Relaxed structures from a DFT study of the reaction O-H* + SiH(NMe2)3 → O-SiH(NMe2)2* + HNMe2 (first ligand exchange) on chlorinated α-Al2O3(0001), with 5.1 terminal Cl and 5.1 bridging OH per nm²

They can include metastable forms and reference structures, such as a clean host or a free molecule. Learned potentials proposed many of the starting structures, and made any amorphous part.

A slab (Al56C4Cl14H26N2O84Si), relaxed in r2SCAN+rVV10 with the first 49 atoms held:
187
Lattice="12.5758 0 0 -6.2879 10.891 0 0 0 32.5" pbc="T T F"
Cl 7.958 1.451 6
Cl 3.473 2.996 6
Cl -1.035 4.543 6
Cl 7.07 6.114 6
Cl 2.557 7.667 6
Cl -1.926 9.218 6
Cl 6.163 10.778 6.001
H 1.761 1.189 7.833
H 9.84 2.75 7.829
H 5.354 4.301 7.833
H 0.86 5.86 7.831
H -3.632 7.416 7.831
H 4.453 8.972 7.831
H -0.038 10.528 7.832
Al 7.937 1.525 8.087
Al 3.446 3.079 8.087
Al -1.046 4.635 8.087
Al 7.04 6.192 8.087
Al 2.547 7.748 8.087
Al -1.944 9.303 8.087
Al 6.141 10.86 8.087
O 1.212 1.088 8.631
O 9.296 2.645 8.631
O 4.805 4.2 8.631
O 0.312 5.756 8.629
O -4.177 7.312 8.631
O 3.905 8.868 8.629
O -0.585 10.424 8.63
O 10.987 0.624 8.8
O 3.785 1.535 8.829
O 6.496 2.179 8.801
O -0.706 3.09 8.828
O 2.005 3.735 8.8
O 7.378 4.646 8.828
O -2.487 5.291 8.801
O 2.886 6.202 8.827
O 5.598 6.847 8.8
O -1.605 7.758 8.828
O 1.106 8.403 8.801
O 6.479 9.314 8.828
O -3.385 9.958 8.801
O 1.988 10.87 8.827
Al 5.338 1.126 9.641
Al 0.847 2.682 9.64
Al 8.931 4.238 9.641
Al 4.44 5.794 9.639
Al -0.051 7.35 9.64
Al -4.543 8.906 9.64
Al 3.542 10.462 9.64
Al 2.736 0.523 9.982
Al 10.818 2.079 9.988
Al 6.327 3.628 9.987
Al 1.839 5.185 9.993
Al -2.651 6.742 9.987
Al 5.423 8.301 9.979
Al 0.938 9.857 9.989
O 4.31 0.079 10.866
O 6.752 0.549 10.91
O 9.607 0.966 10.92
O -0.187 1.644 10.88
O 2.253 2.105 10.907
O 5.126 2.522 10.918
O 7.904 3.194 10.881
O 10.345 3.669 10.932
O 0.628 4.082 10.937
O 3.414 4.74 10.886
O 5.848 5.21 10.909
O 8.716 5.631 10.933
O -1.081 6.293 10.9
O 1.355 6.761 10.926
O 4.217 7.184 10.918
O 6.995 7.859 10.866
O -3.137 8.322 10.898
O -0.272 8.733 10.919
O 2.508 9.413 10.88
O 4.944 9.884 10.904
O -4.769 10.303 10.909
Al 12.556 0.012 11.723
Al 8.073 1.562 11.743
Al 3.589 3.1 11.742
Al 7.161 6.228 11.718
Al 2.683 7.78 11.739
Al -1.811 9.344 11.719
Al -0.905 4.667 11.77
Al 0.928 2.587 12.25
Al 8.995 4.144 12.249
Al 4.505 5.676 12.248
Al -4.487 8.829 12.212
Al 3.602 10.365 12.242
Al 5.422 1.02 12.253
Al 0.02 7.255 12.263
O 3.876 1.635 13.024
O 6.555 9.41 13.029
O -3.157 9.809 13.025
O 8.358 0.066 13.068
O 11.222 0.494 13.053
O 1.098 0.953 13.09
O 6.737 2.039 13.079
O 9.185 2.515 13.091
O -0.607 3.198 13.083
O 2.246 3.603 13.075
O 4.703 4.06 13.129
O 7.462 4.74 13.072
O -2.245 5.179 13.138
O 2.976 6.286 13.067
O 5.82 6.705 13.059
O 8.233 7.195 13.062
O -1.54 7.828 13.056
O 1.348 8.26 13.08
O 3.784 8.728 13.087
O -0.692 10.259 13.059
O 0.183 5.635 13.184
Al -2.811 6.794 13.924
Al 2.702 0.498 13.994
Al 10.744 2.064 13.989
Al 1.793 5.167 14.027
Al 5.351 8.3 13.976
Al 0.852 9.847 14.034
Al 6.269 3.598 14.07
Al 8.118 1.454 14.344
Al 3.686 2.991 14.34
Al 7.199 6.145 14.308
Al 2.754 7.693 14.337
Al -1.741 9.257 14.313
Al -6.223 10.797 14.305
Al -0.797 4.58 14.412
O 9.684 1.064 15.149
O 8.781 5.79 15.134
O -0.22 8.776 15.122
O 5.186 9.752 15.147
O -4.683 10.396 15.137
O 6.953 0.401 15.205
O 2.509 1.957 15.155
O 5.197 2.58 15.209
O -1.972 3.52 15.197
O 0.744 4.126 15.223
O 6.096 5.096 15.22
O 1.621 6.616 15.205
O 4.312 7.279 15.158
O -2.914 8.201 15.166
O -2.097 10.866 15.158
O -0.322 1.481 15.328
O 7.805 3.086 15.295
O 3.297 4.601 15.348
O 6.863 7.747 15.289
O 2.401 9.279 15.353
Al 9.129 4.213 15.749
Al 1.071 2.537 15.879
Al 4.634 5.735 15.898
Al -4.362 8.868 15.882
Al 3.747 10.405 15.867
O -1.049 6.069 16.026
Al 0.257 7.348 15.996
H -2.527 10.759 16.044
Al 5.584 1.085 16.115
H 11.757 1.301 16.147
H 2.75 4.478 16.141
H 6.301 7.691 16.082
H 7.39 2.814 16.215
H 1.926 9.079 16.212
Si -1.923 6.093 17.466
H -2.802 7.247 17.534
N 9.522 4.639 17.562
Cl 6.906 2.103 17.745
Cl 4.435 0.235 17.842
H -1.467 3.242 17.849
H 7.785 5.871 17.775
Cl 1.047 8.252 17.795
Cl -4.824 8.849 17.948
Cl 3.974 10.611 17.95
Cl 1.081 2.277 17.97
Cl 4.539 5.779 18
H 0.591 4.883 18.121
H 9.496 2.64 18.292
C 10.158 3.506 18.307
C 8.346 5.14 18.354
H 7.702 4.301 18.603
N -0.946 6.123 18.833
C 0.262 5.349 19.049
H 10.34 3.807 19.34
H 8.693 5.617 19.275
H 1.066 6 19.401
H -2.159 7.601 19.724
H 0.11 4.55 19.783
C -1.293 6.981 19.961
H -0.456 7.644 20.197
H -1.524 6.382 20.85

A slab (Al56C4Cl14H26N2O84Si), relaxed in r2SCAN+rVV10 with the first 49 atoms held:
187
Lattice="12.5758 0 0 -6.2879 10.891 0 0 0 32.5" pbc="T T F"
Cl 7.958 1.451 6
Cl 3.473 2.996 6
Cl -1.035 4.543 6
Cl 7.07 6.114 6
Cl 2.557 7.667 6
Cl -1.926 9.218 6
Cl 6.163 10.778 6.001
H 1.761 1.189 7.833
H 9.84 2.75 7.829
H 5.354 4.301 7.833
H 0.86 5.86 7.831
H -3.632 7.416 7.831
H 4.453 8.972 7.831
H -0.038 10.528 7.832
Al 7.937 1.525 8.087
Al 3.446 3.079 8.087
Al -1.046 4.635 8.087
Al 7.04 6.192 8.087
Al 2.547 7.748 8.087
Al -1.944 9.303 8.087
Al 6.141 10.86 8.087
O 1.212 1.088 8.631
O 9.296 2.645 8.631
O 4.805 4.2 8.631
O 0.312 5.756 8.629
O -4.177 7.312 8.631
O 3.905 8.868 8.629
O -0.585 10.424 8.63
O 10.987 0.624 8.8
O 3.785 1.535 8.829
O 6.496 2.179 8.801
O -0.706 3.09 8.828
O 2.005 3.735 8.8
O 7.378 4.646 8.828
O -2.487 5.291 8.801
O 2.886 6.202 8.827
O 5.598 6.847 8.8
O -1.605 7.758 8.828
O 1.106 8.403 8.801
O 6.479 9.314 8.828
O -3.385 9.958 8.801
O 1.988 10.87 8.827
Al 5.338 1.126 9.641
Al 0.847 2.682 9.64
Al 8.931 4.238 9.641
Al 4.44 5.794 9.639
Al -0.051 7.35 9.64
Al -4.543 8.906 9.64
Al 3.542 10.462 9.64
Al 2.738 0.519 9.989
Al 10.814 2.076 9.988
Al 6.33 3.63 9.992
Al 1.834 5.187 9.977
Al -2.657 6.745 9.982
Al 5.428 8.301 9.979
Al 0.938 9.862 9.993
O 4.319 0.076 10.898
O 6.753 0.557 10.949
O 9.592 0.96 10.945
O -0.188 1.635 10.87
O 2.255 2.102 10.907
O 5.131 2.517 10.937
O 7.892 3.187 10.905
O 10.331 3.655 10.917
O 0.622 4.074 10.915
O 3.411 4.743 10.865
O 5.85 5.213 10.903
O 8.713 5.633 10.919
O -1.089 6.305 10.881
O 1.351 6.762 10.891
O 4.222 7.183 10.901
O 7.008 7.859 10.867
O -3.128 8.331 10.915
O -0.276 8.753 10.925
O 2.498 9.424 10.89
O 4.943 9.885 10.893
O -4.756 10.302 10.914
Al 12.552 0.001 11.714
Al 3.58 3.118 11.721
Al -0.916 4.664 11.737
Al 7.175 6.231 11.719
Al 2.687 7.765 11.726
Al -1.806 9.332 11.746
Al 8.073 1.568 11.796
Al 0.905 2.594 12.237
Al 4.509 5.701 12.228
Al 0.004 7.233 12.224
Al -4.459 8.82 12.233
Al 5.418 1.029 12.286
Al 9.002 4.147 12.261
Al 3.585 10.369 12.253
O 2.238 3.617 13.045
O 2.985 6.296 13.039
O 5.844 6.713 13.037
O 1.333 8.217 13.011
O 3.793 8.713 13.022
O 6.578 9.415 13.016
O 11.194 0.492 13.054
O 1.071 0.949 13.066
O 3.863 1.641 13.056
O 9.152 2.512 13.136
O -0.629 3.18 13.052
O 4.679 4.077 13.086
O 7.455 4.746 13.052
O -2.248 5.174 13.072
O 0.193 5.616 13.08
O 8.291 7.202 13.095
O -1.503 7.886 13.073
O -3.125 9.852 13.074
O 8.301 0.097 13.153
O 6.718 2.029 13.197
O -0.645 10.332 13.206
Al 5.356 8.294 13.93
Al 2.633 0.545 13.958
Al 10.726 2.051 14.026
Al 6.224 3.661 14.011
Al 1.772 5.205 13.986
Al -2.706 6.779 14.02
Al 0.959 9.683 13.983
Al 3.607 3.055 14.309
Al -0.825 4.591 14.323
Al 7.245 6.151 14.307
Al 6.332 10.796 14.301
Al 2.771 7.742 14.351
Al -1.723 9.32 14.373
Al 8.089 1.522 14.466
O 2.405 1.997 15.115
O 8.789 5.779 15.133
O 1.617 6.643 15.132
O 4.32 7.292 15.125
O 5.175 9.723 15.071
O 9.636 1.034 15.226
O 5.152 2.678 15.169
O -1.983 3.526 15.16
O 0.718 4.177 15.15
O 6.087 5.11 15.176
O -2.886 8.253 15.207
O -0.186 8.874 15.199
O 2.344 9.313 15.188
O -4.683 10.397 15.151
O -0.355 1.466 15.294
O 3.282 4.645 15.335
O -1.171 6.207 15.34
O 6.859 7.734 15.297
O 4.129 0.035 15.434
O 7.844 3.189 15.396
Al 3.689 10.272 15.798
O 6.898 0.839 15.917
Al 0.969 2.621 15.897
Al 9.232 4.285 15.892
Al 4.638 5.76 15.876
Al 0.234 7.314 15.9
Al -4.381 8.831 15.871
H -2.913 10.765 16.029
H 11.741 1.281 16.128
H 7.234 3.084 16.14
H 6.282 7.656 16.079
H 2.791 4.449 16.152
H -1.627 6.007 16.193
Al 5.034 1.385 16.343
H -1.011 9.393 17.07
Si 7.297 0.562 17.529
Cl 3.652 2.497 17.689
H 6.193 3.157 17.717
Cl -2.679 4.915 17.823
H 1.805 10.254 17.769
Cl 4.385 10.334 17.826
Cl 0.384 2.6 17.928
Cl 4.751 5.954 17.967
Cl 0.348 7.022 17.983
Cl -4.614 8.775 17.964
C -1.25 9.876 18.006
N 5.61 0.354 18.056
H 7.66 4.075 18.111
H -2.33 9.939 18.136
N 7.879 1.962 18.303
C 7.082 3.185 18.361
H -0.844 9.275 18.818
H 9.598 2.641 19.329
H 9.314 0.905 19.43
C 8.826 1.876 19.421
H 6.691 3.367 19.368
C 5.362 0.803 19.454
H 5.558 1.856 19.589
H 4.317 0.624 19.696
H 5.988 0.214 20.13
H 8.299 2.021 20.371
